First-principles data

Calculations on the (1 0 0) face of Al₂CaCu₂ (P4/nmm) (film thickness 6.2 Å) with r²SCAN (remark: doubtful) yield a DOS within ~0.2 eV of EF of 0.428 states/eV per atom.